crystal, symmetry, case, theory, remark, result
Si(110) slab with H atoms on the remaining surface sites, -, "loss peak (mostly the Si-H stretch of SiH bonded to three Si) in the infrared difference spectrum (after less before, reacting groups only, field normal to the surface, 20 cm-1 line width) of the step Cl* + H* → HCl(g) (at two bonded surface atoms (Ge-Cl and Ge-H)), cell area 1.3 nm²", r2SCAN+rVV10, the product may have lower forms, harmonic normal-mode frequency 2181 1/cm
alpha-quartz SiO2, P3221, "Mg on Si's site next to P on Si's site, charge -1, C1 symmetry, local vibrational mode: the highest of 2, mainly a stretch of O-P", PBEsol at r2SCAN's lattice, "its lab check passed, but had no case like this; may lie within the host's longitudinal optical band", mode frequency (harmonic) 1264 1/cm